DFT results

HSE06-D3(BJ)//r2SCAN+rVV10 run on α-cristobalite SiO2(101) with 4.9 Q3 silanols per nm², etch step (*NH)3SiF + H(g) → (*NH)2SiHF + *NH• (H• breaking the Si-N back bond, from the Si side; NH in place of three of the site's O neighbours), cell area 1.63 nm² (remark: not checked against measurements) finished: adsorption energy of the unreacted molecule (negative = exothermic) = -0.04 eV, energy of reaction at the most stable site found, referenced to the separated reactants = 1.24 eV
ωB97M-V//r2SCAN+rVV10 with a CCSD(T) cluster correction run on hydrogen-terminated (100) surface of Si0.5Ge0.5 (2×1 reconstruction, one H per dimer atom), reaction Si-H* + BCl3 → Si-BCl2* + HCl (ligand exchange on a hydrogen-ended surface), surface supercell of 1.22 nm² (remark: not checked against measurements; one random arrangement of the alloy) finished: precursor-state adsorption energy before reaction (negative = bound) = -0.34 eV, E(separated products) − E(separated reactants) = 0.49 eV, reaction energy from separated reactants to adsorbed products, before desorption = 0.30 eV, E_des (product) = 0.19 eV
RPBE//r2SCAN+rVV10 run on Si(111) with a single hydrogen atom chemisorbed on each first-layer silicon atom, etch step (*Si)GeHF2 + HF(g) → *SiH + GeHF3(g) (HF breaking the last Ge-Si back bond), in-plane cell area of 1.15 nm² (remark: not checked against measurements) finished: adsorption energy of the pre-reaction complex (negative if exothermic) = -0.15 eV, net energy change from isolated reactants to isolated products = -0.28 eV, reaction energy from separated reactants to adsorbed products = -0.12 eV, energy required to desorb the volatile reaction product = -0.16 eV
rev-vdW-DF2//r2SCAN+rVV10 run on a-InGaZnO4 (6.9 OH/nm²), reaction O-H* + SiHCl3 → O-SiHCl2* + HCl (first ligand exchange), simulation cell of area 1.16 nm² (remark: not checked against measurements; includes a rearrangement of the surface; one patch of a glass that a learned potential made; other bonds change too) finished: energy of adsorption of the unreacted species (exothermic taken as negative) = -1.04 eV
r2SCAN+rVV10 run on otherwise H-covered 4H-SiC(000-1) with bilayer steps, reaction C2H2(g) → C2H2* (addition to dangling bonds; one C atom bonds to each site) at an atom of a step's edge and a top atom bonded to it (bare Si and bare C), 2.62 nm² cell (remark: not checked against measurements) finished: precursor-state adsorption energy before reaction (negative = bound) = -0.39 eV, E_rxn (product vs. separated reactants) = -2.83 eV
HSE06-D3(BJ)//r2SCAN+rVV10 run on (0001) surface of β-Si3N4 covered with NH2 (6.0 nm⁻²) and NH (6.0 nm⁻²), reaction N-SiH2Cl* + NH2 → N-SiHCl* + NH3 (hydrogen abstraction by a radical; following N-H* + SiH2Cl2 → N-SiH2Cl* + HCl; the grafted Si is bonded to one NH of the surface), simulation cell of area 1.50 nm² (remark: not checked against measurements; no other adsorption site was searched) finished: energy of adsorption of the unreacted species (exothermic taken as negative) = -0.22 eV
r2SCAN+rVV10 run on bare (110) surface of rutile TiO2, etch step ClF3(g) → ClF2 (on 1 O) + F (on 1 Ti) (ClF3 breaking its Cl-F bond), cell area 1.15 nm² (remark: not checked against measurements; sensitive to the slab's thickness) finished: adsorption energy of the unreacted molecule (negative = exothermic) = -0.92 eV, product energy with respect to the separated reactants = -1.84 eV
RPBE//r2SCAN+rVV10 run on H-terminated Si(001)-(2×1) apart from the reaction site, with one subsurface Sn atom directly below the reaction site, reaction Ge2H6(g) → GeH3* + GeH3* (dissociative adsorption) at the two atoms of one dimer (bare Si and bare Si), surface supercell of 2.36 nm² (remark: not checked against measurements) finished: precursor-state adsorption energy before reaction (negative = bound) = 0.20 eV, E_rxn (product vs. separated reactants) = -1.79 eV
HSE06-D3(BJ)//r2SCAN+rVV10 run on hydroxylated Y2O3 (bixbyite) (111), 3.1 bridging OH/nm^2, reaction OH* + EtSH → SEt* + H2O (surface group's replacement), surface supercell of 1.94 nm² (remark: not checked against measurements) finished: precursor-state adsorption energy before reaction (negative = bound) = -0.99 eV
HSE06-D3(BJ)//r2SCAN+rVV10 run on Ge(100)-(2×1):H with one H per dimer atom, etch step (*Ge)2(*GeH)GeH + H2(g) → (*Ge)(*GeH)GeH2 + *GeH (H2 breaking the Ge-Ge back bond), in-plane cell area of 1.28 nm² (remark: not checked against measurements) finished: adsorption energy of the pre-reaction complex (negative if exothermic) = -0.09 eV, energy of reaction (infinitely separated reactants to product) = 0.75 eV
HSE06-D3(BJ)//r2SCAN+rVV10 run on hydroxylated wurtzite ZnO(0001) (5.6 bridging OH nm⁻²), reaction O-GaMe2* + H2O → O-GaMe(OH)* + CH4 (co-reactant's ligand exchange; following O-H* + GaMe3 → O-GaMe2* + CH4; the grafted Ga is bonded to one O and one OH of the surface), surface supercell of 1.08 nm² (remark: not checked against measurements; the polar slab has an unscreened field) finished: precursor-state adsorption energy before reaction (negative = bound) = -1.22 eV, E(separated products) − E(separated reactants) = -1.21 eV, reaction energy at the most stable site found, from separated reactants to separated products = -1.32 eV, reaction energy from separated reactants to adsorbed products, before desorption = -1.47 eV, E_des (product) = 0.26 eV
RPBE//r2SCAN+rVV10 run on In2O3(111) (bixbyite, Ia-3, fluorinated surface, 3.4 F/nm²), ligand transfer F* + Si(CH3)3(NMe2) → NMe2* + SiF(CH3)3, which hands NMe2 to a top In atom (originally bonded to 3 O and 3 F), cell area 1.78 nm² (remark: not checked against measurements) finished: adsorption energy of the unreacted molecule (negative = exothermic) = 0.55 eV, reaction energy from the separated reactants to the adsorbed products, before desorption = 1.78 eV, reaction energy with the surface in its lowest-energy configuration found, separated reactants to separated products = 0.12 eV
rev-vdW-DF2//r2SCAN+rVV10 run on H-terminated Si(001)-(2×1) apart from the reaction site, with one subsurface Ga atom directly below the reaction site, reaction SiH2Cl2(g) → SiH2Cl* + Cl* (dissociative adsorption) at the two atoms of one dimer (bare Si and bare Si), surface supercell of 2.36 nm² (remark: not checked against measurements) finished: precursor-state adsorption energy before reaction (negative = bound) = -0.38 eV, E_rxn (product vs. separated reactants) = -1.66 eV
r2SCAN+rVV10 run on diamond(111), with one H on each top C atom, reaction C-H* + MoO2Cl2 → C-MoO2Cl* + HCl (ligand exchange on a hydrogen-ended surface), 0.88 nm² cell (remark: not checked against measurements) finished: precursor-state adsorption energy before reaction (negative = bound) = -0.40 eV, E(separated products) − E(separated reactants) = 1.65 eV, reaction energy from separated reactants to adsorbed products, before desorption = 1.33 eV, E_des (product) = 0.32 eV
r2SCAN+rVV10 run on glassy HfF4, ligand transfer F* + BCl3 → Cl* + BFCl2, which hands Cl to a top Hf atom (originally bonded to 6 F), cell area 1.39 nm² (remark: not checked against measurements; one site of one small amorphous model) finished: adsorption energy of the unreacted molecule (negative = exothermic) = -0.68 eV, energy of reaction between the separated reactants and the separated products = -0.42 eV, reaction energy from the separated reactants to the adsorbed products, before desorption = -0.74 eV, reaction energy of the product desorption step = 0.32 eV
rev-vdW-DF2//r2SCAN+rVV10 run on bare GaAs(111)A-(2×2), reaction CBr4(g) → CBr3* + Br* (dissociative adsorption; CBr3 goes to the As atom and Br to the Ga atom) at two bonded surface atoms (bare Ga and bare As), surface supercell of 1.66 nm² (remark: not checked against measurements) finished: precursor-state adsorption energy before reaction (negative = bound) = -0.53 eV, reaction energy for the lowest-energy site found, from separated reactants to product = -1.01 eV